Simulation summary

* amorphous phase of In-Ga-Zn-O with 1:1:4 cation stoichiometry, Zn atom (bonded to 4 O; 3.89 Å from the defect) at an O vacancy with one H 2.9 Å away (charge -1; as H on metal; the missing O was bonded to 4 Zn; the metals nearest to the vacant site are Zn at 1.1 Å, Zn at 1.6 Å, Zn at 2.2 Å, Zn at 3.2 Å and Zn at 3.3 Å): LAK on r2SCAN geometries (remark: such values missed their lab check; a learned potential made the glass; metals trap two of the electrons, and in HSE06 such forms are almost never as stable as charge +1; includes a lasting rearrangement of the glass) zinc-67 quadrupolar coupling C_Q 35.1 MHz
* indium zinc oxide (amorphous, 1 In per 2 Zn), Zn atom (bonded to 4 O at 1.91 to 2.00 Å), defect-free, quenched sample 7: LAK on r2SCAN geometries (remark: such values missed their lab check; a learned potential made the glass) zinc-67 quadrupolar coupling C_Q 21.3 MHz
* amorphous In-Ga-Zn oxide (In:Ga:Zn = 1:1:2), Zn atom (bonded to 4 O; 3.18 Å from the defect) at an O vacancy (charge +2; the missing O was bonded to 2 In and 2 Zn; nearest metals Zn at 2.3 Å, In at 2.3 Å, In at 2.4 Å, Zn at 2.9 Å and Zn at 3.2 Å): LAK on r2SCAN geometries (remark: such values missed their lab check; a learned potential made the glass; includes a lasting rearrangement of the glass) zinc-67 quadrupolar coupling C_Q 26.2 MHz
* amorphous In-Zn oxide (In:Zn = 1:5), Zn atom (bonded to 4 O; 3.79 Å from the defect) at an O vacancy (charge +2; the missing O was bonded to 1 In and 2 Zn; nearest metals In at 2.1 Å, Zn at 2.3 Å, Zn at 2.4 Å, Zn at 3.1 Å and Zn at 3.1 Å): r2SCAN meta-GGA (remark: such values missed their lab check; a learned potential made the glass) zinc-67 quadrupolar coupling C_Q 33.5 MHz, EFG asymmetry parameter η 0.12
* amorphous In-Zn oxide (In:Zn = 5:1), Zn atom (bonded to 4 O; 2.75 Å from the defect) at an O vacancy holding one H (charge -1; as H on metal; the missing O was bonded to 3 In; nearest metals In at 1.7 Å, In at 2.0 Å, In at 2.3 Å, In at 2.9 Å and Zn at 3.4 Å): r2SCAN meta-GGA (remark: such values missed their lab check; a learned potential made the glass; the structure isn't a minimum in HSE06; it may ionize in a larger cell; metals trap two of the electrons, and in HSE06 such forms are almost never as stable as charge +1) zinc-67 quadrupolar coupling C_Q -18.1 MHz, EFG asymmetry parameter η 0.79
* amorphous In-Ga-Zn oxide (In:Ga:Zn = 1:3:6), Zn atom (bonded to 3 O and 1 H; to 4 O without the defect; 1.67 Å from the defect) at an O vacancy holding two H (charge 0; as two H on metals; the missing O was bonded to 4 Zn; nearest metals Zn at 1.8 Å, Zn at 2.1 Å, Zn at 2.4 Å, Zn at 2.8 Å and Ga at 3.4 Å): HSE06 on r2SCAN geometries (remark: such values missed their lab check; a learned potential made the glass) zinc-67 quadrupolar coupling C_Q -10.5 MHz
* amorphous phase of In-Ga-Zn-O with 5:1:3 cation stoichiometry, Zn atom (bonded to 4 O; to 5 O without the defect; 2.36 Å from the defect) at an O vacancy holding one H (charge +1; as H on metal; the missing O was bonded to 2 In and 2 Zn; nearest metals In at 1.9 Å, Zn at 2.0 Å, Zn at 2.4 Å, In at 2.6 Å and Ga at 3.5 Å): LAK on r2SCAN geometries (remark: such values missed their lab check; a learned potential made the glass) zinc-67 quadrupolar coupling C_Q -19.1 MHz
* indium zinc oxide (amorphous, 1 In per 1 Zn), Zn atom (bonded to 4 O; 2.81 Å from the defect) at an O vacancy with one H 4.2 Å away (charge +1; as H on metal; the missing O was bonded to 3 In and 1 Zn; the metals nearest to the vacant site are In at 2.0 Å, In at 2.3 Å, In at 2.5 Å, Zn at 2.6 Å and Zn at 2.6 Å): HSE06 on r2SCAN geometries (remark: such values missed their lab check; a learned potential made the glass) zinc-67 quadrupolar coupling C_Q -21.4 MHz
* amorphous phase of In-Ga-Zn-O with 3:1:2 cation stoichiometry, Zn atom (bonded to 4 O; 3.01 Å from the defect) at two interstitial H from a split H2 (charge 0; as one H on metal and a hydroxyl; the metals nearest to either H are Zn at 1.6 Å, Zn at 1.9 Å, Ga at 2.3 Å, Zn at 2.5 Å and In at 2.7 Å): LAK on r2SCAN geometries (remark: such values missed their lab check; a learned potential made the glass; includes a lasting rearrangement of the glass) zinc-67 quadrupolar coupling C_Q -24.7 MHz
* indium zinc oxide (amorphous, 2 In per 1 Zn), Zn atom (bonded to 5 O at 1.97 to 2.14 Å), defect-free, quenched sample 3: LAK on r2SCAN geometries (remark: such values missed their lab check; a learned potential made the glass) zinc-67 quadrupolar coupling C_Q 10.8 MHz
* gallium zinc oxide (amorphous, 1 Ga per 5 Zn), Zn atom (bonded to 3 O and 1 H; to 4 O without the defect; 1.67 Å from the defect) at an O vacancy holding one H (charge +1; as H on metal; the missing O was bonded to 4 Zn; nearest metals Zn at 1.9 Å, Zn at 2.0 Å, Zn at 2.0 Å, Zn at 2.4 Å and Zn at 3.1 Å): LAK on r2SCAN geometries (remark: such values missed their lab check; a learned potential made the glass) zinc-67 quadrupolar coupling C_Q -18.0 MHz
* gallium zinc oxide (amorphous, 2 Ga per 1 Zn), Zn atom (bonded to 4 O at 1.93 to 2.00 Å), defect-free, quenched sample 3: LAK on r2SCAN geometries (remark: such values missed their lab check; a learned potential made the glass) zinc-67 quadrupolar coupling C_Q -11.8 MHz
* amorphous phase of In-Ga-Zn-O with 1:4:1 cation stoichiometry, Zn atom (bonded to 4 O; 3.19 Å from the defect) at an O vacancy (charge 0; the missing O was bonded to 1 In, 1 Ga and 1 Zn; nearest metals In at 2.3 Å, Zn at 2.3 Å, Ga at 2.6 Å, Ga at 2.6 Å and Zn at 3.2 Å): r2SCAN meta-GGA (remark: such values missed their lab check; a learned potential made the glass; it may ionize in a larger cell; includes a lasting rearrangement of the glass) zinc-67 quadrupolar coupling C_Q -17.9 MHz, EFG asymmetry parameter η 0.49
* gallium zinc oxide (amorphous, 1 Ga per 2 Zn), Zn atom (neighbours O at 1.90, 1.90, 1.98 and 2.28 Å; nearest metal Ga at 2.92 Å; 2.72 Å from the defect) at interstitial H (charge +1; as a hydroxyl; nearest metals Ga at 2.4 Å, Zn at 2.5 Å, Zn at 2.5 Å, Zn at 2.7 Å and Zn at 2.7 Å): HSE06 on r2SCAN geometries (remark: such values missed their lab check; a learned potential made the glass; includes a lasting rearrangement of the glass) zinc-67 quadrupolar coupling C_Q 39.8 MHz, EFG asymmetry parameter η 0.53
* amorphous In-Ga-Zn oxide (In:Ga:Zn = 2:1:3), Zn atom (bonded to 4 O; 2.64 Å from the defect) at interstitial H (charge -1; as a hydroxyl; nearest metals Zn at 2.5 Å, In at 2.5 Å, Zn at 2.5 Å, Zn at 2.6 Å and In at 2.7 Å): HSE06 on r2SCAN geometries (remark: such values missed their lab check; a learned potential made the glass; it may ionize in a larger cell; metals trap two of the electrons, and in HSE06 such forms are almost never as stable as charge +1) zinc-67 quadrupolar coupling C_Q 18.5 MHz
* amorphous In-Ga-Zn oxide (In:Ga:Zn = 3:1:1), Zn atom (bonded to 4 O; 2.70 Å from the defect) at interstitial H (charge -1; as H on metal; nearest metals In at 1.9 Å, In at 2.0 Å, Zn at 2.7 Å, Ga at 2.9 Å and In at 3.4 Å): LAK on r2SCAN geometries (remark: such values missed their lab check; a learned potential made the glass; usually not the lowest form at this charge) zinc-67 quadrupolar coupling C_Q 26.9 MHz
* amorphous In-Ga-Zn oxide (In:Ga:Zn = 2:3:1), Zn atom (bonded to 5 O; 3.23 Å from the defect) at interstitial H (charge -1; as a hydroxyl; nearest metals Zn at 2.3 Å, Zn at 2.4 Å, Ga at 2.5 Å, Ga at 2.6 Å and Zn at 2.7 Å): LAK on r2SCAN geometries (remark: such values missed their lab check; a learned potential made the glass; metals trap two of the electrons, and in HSE06 such forms are almost never as stable as charge +1) zinc-67 quadrupolar coupling C_Q -20.1 MHz
* amorphous phase of In-Ga-Zn-O with 1:2:1 cation stoichiometry, Zn atom (with a share of the trapped electrons; neighbours O at 1.97, 2.03 and 2.28 Å; nearest metal Ga at 2.36 Å; 2.78 Å from the defect) at interstitial H (charge -1; as a hydroxyl; nearest metals Zn at 2.2 Å, Ga at 2.2 Å, In at 2.7 Å, Zn at 2.8 Å and Ga at 3.1 Å): r2SCAN meta-GGA (remark: such values missed their lab check; a learned potential made the glass; metals trap two of the electrons, and in HSE06 such forms are almost never as stable as charge +1) zinc-67 quadrupolar coupling C_Q 28.4 MHz, EFG asymmetry parameter η 0.23
* amorphous InGaZnO4 with a low mass density of 5.24 g cm⁻³, Zn atom (bonded to 4 O; 3.28 Å from the defect) at interstitial H (charge +1; as a hydroxyl; nearest metals Ga at 2.4 Å, Ga at 2.6 Å, In at 2.8 Å, In at 3.1 Å and Zn at 3.3 Å): r2SCAN meta-GGA (remark: such values missed their lab check; a learned potential made the glass; includes a lasting rearrangement of the glass; the sign means little, as η is near 1) zinc-67 quadrupolar coupling C_Q -36.3 MHz, EFG asymmetry parameter η 0.98
* amorphous phase of In-Ga-Zn-O with 3:2:1 cation stoichiometry, Zn atom (neighbours O at 1.88, 1.92, 2.12 and 2.16 Å; nearest metal Ga at 3.04 Å; 2.79 Å from the defect) at interstitial H (charge +1; as a hydroxyl; nearest metals In at 2.5 Å, Zn at 2.5 Å, Zn at 2.8 Å, In at 2.9 Å and In at 3.0 Å): LAK on r2SCAN geometries (remark: such values missed their lab check; a learned potential made the glass) zinc-67 quadrupolar coupling C_Q 54.7 MHz, EFG asymmetry parameter η 0.62
* indium zinc oxide (amorphous, 1 In per 3 Zn), Zn atom (bonded to 3 O and 1 H; to 3 O without the defect; 1.72 Å from the defect) at interstitial H (charge -1; as H on metal; nearest metals Zn at 1.6 Å, Zn at 1.7 Å, In at 3.0 Å, Zn at 3.0 Å and In at 3.1 Å): HSE06 on r2SCAN geometries (remark: such values missed their lab check; a learned potential made the glass; the structure isn't a minimum in HSE06; usually not the lowest form at this charge) zinc-67 quadrupolar coupling C_Q 41.4 MHz
* gallium zinc oxide (amorphous, 1 Ga per 1 Zn), Zn atom (bonded to 4 O; 3.73 Å from the defect) at an O vacancy holding one H (charge -1; as H on metal; the missing O was bonded to 2 Ga and 2 Zn; nearest metals Ga at 1.1 Å, Ga at 1.7 Å, Zn at 2.3 Å, Zn at 2.4 Å and Zn at 3.5 Å): LAK on r2SCAN geometries (remark: such values missed their lab check; a learned potential made the glass; metals trap two of the electrons) zinc-67 quadrupolar coupling C_Q -15.1 MHz
* amorphous phase of In-Ga-Zn-O with 10:1:1 cation stoichiometry, Zn atom (bonded to 4 O; 3.88 Å from the defect) at an O vacancy holding two H (charge 0; as two H on metals; the missing O was bonded to 3 In and 1 Ga; nearest metals Ga at 1.8 Å, In at 2.3 Å, In at 2.4 Å, In at 2.5 Å and In at 3.6 Å): r2SCAN meta-GGA (remark: such values missed their lab check; a learned potential made the glass; includes a lasting rearrangement of the glass) zinc-67 quadrupolar coupling C_Q -25.7 MHz, EFG asymmetry parameter η 0.72
* amorphous phase of In-Ga-Zn-O with 5:1:6 cation stoichiometry, Zn atom (bonded to 4 O; 3.81 Å from the defect) at interstitial H (charge -1; as a hydroxyl; nearest metals Zn at 2.3 Å, Zn at 2.6 Å, In at 2.7 Å, In at 2.9 Å and In at 2.9 Å): r2SCAN meta-GGA (remark: such values missed their lab check; a learned potential made the glass; it may ionize in a larger cell; metals trap two of the electrons, and in HSE06 such forms are almost never as stable as charge +1; includes a lasting rearrangement of the glass) zinc-67 quadrupolar coupling C_Q 16.6 MHz, EFG asymmetry parameter η 0.69
* amorphous In-Ga-Zn oxide (In:Ga:Zn = 2:1:1), Zn atom (bonded to 4 O; 3.72 Å from the defect) at an O vacancy holding one H (charge -1; as H on metal; the missing O was bonded to 1 Ga and 2 Zn; nearest metals Zn at 1.6 Å, Ga at 1.6 Å, Zn at 2.6 Å, Zn at 2.7 Å and Zn at 3.4 Å): r2SCAN meta-GGA (remark: such values missed their lab check; a learned potential made the glass; it may ionize in a larger cell; metals trap two of the electrons, and in HSE06 such forms are almost never as stable as charge +1) zinc-67 quadrupolar coupling C_Q 17.6 MHz, EFG asymmetry parameter η 0.55
* amorphous In-Ga-Zn oxide (In:Ga:Zn = 1:3:2), Zn atom (bonded to 4 O; 3.83 Å from the defect) at an O vacancy holding two H (charge 0; as two H on metals; the missing O was bonded to 1 Ga and 3 Zn; nearest metals Zn at 1.7 Å, Zn at 2.0 Å, Ga at 2.3 Å, Zn at 2.9 Å and Ga at 3.2 Å): HSE06 on r2SCAN geometries (remark: such values missed their lab check; a learned potential made the glass) zinc-67 quadrupolar coupling C_Q -15.9 MHz
* amorphous phase of In-Ga-Zn-O with 4:2:3 cation stoichiometry, Zn atom (bonded to 5 O; to 4 O without the defect; 3.79 Å from the defect) at an O vacancy with one H 2.7 Å away (charge -1; as H on metal; the missing O was bonded to 1 In, 1 Ga and 1 Zn; the metals nearest to the vacant site are Zn at 1.8 Å, In at 1.8 Å, In at 2.8 Å, In at 2.9 Å and Ga at 3.1 Å): HSE06 on r2SCAN geometries (remark: such values missed their lab check; a learned potential made the glass; metals trap two of the electrons, and in HSE06 such forms are almost never as stable as charge +1) zinc-67 quadrupolar coupling C_Q 13.9 MHz
* amorphous phase of In-Ga-Zn-O with 2:1:2 cation stoichiometry, Zn atom (bonded to 4 O; to 5 O without the defect; 3.62 Å from the defect) at an O vacancy (charge +2; the missing O was bonded to 2 In and 1 Zn; nearest metals In at 1.7 Å, In at 2.4 Å, Zn at 2.8 Å, Ga at 3.1 Å and Zn at 3.5 Å): LAK on r2SCAN geometries (remark: such values missed their lab check; a learned potential made the glass) zinc-67 quadrupolar coupling C_Q -21.7 MHz